PdNbTi₃ (C2/m) by DFT (r2SCAN) -> interband contribution to ε2 at 3 eV 17, interband contribution to ε2 at 5 eV 10
Sr2Pt4Ge3As (P-4m2) by DFT (r2SCAN) -> σ_abs/V for a small spherical nanoparticle in water at λ = 400–700 nm 28 μm²/μm³, σ_abs/V for a small spherical nanoparticle in water at λ = 700–1350 nm 5.0 μm²/μm³